Si segregated at the Σ7 (213̄0)[0001] symmetric tilt grain boundary in hcp Ru, areal solute density 1/0.61 nm⁻² / r2SCAN (remark: not checked against measurements; the host has moments that may be an artifact) / surface segregation energy from a substitutional site in bulk Ru, solute left at its as-cleaved site (negative if bound) -1.61 eV